Simulation summary

According to ωB97M-V/SMD//B3LYP-D4 with no outer waters, [TaF3(OH)2(H2O)] (solvent: water) (octahedral coordination, spin singlet) has a min. Ta-F Wiberg bond order (WBO) of 0.64, a highest Wiberg bond index (WBI) between Ta and F of 0.74, a minimum Ta–OH Wiberg bond order of 0.91, a max. WBI(Ta–OH) of 1.06 and a Ta–OH2 Wiberg bond index of 0.35. At the ωB97M-V/SMD//B3LYP-D4 with no outer waters level, aqueous [TaOF5]²⁻ (octahedral, singlet) shows a min. Ta-F Wiberg bond order (WBO) of 0.43, a highest Wiberg bond index (WBI) between Ta and F of 0.60 and a Ta–O(oxo) WBI of 1.55.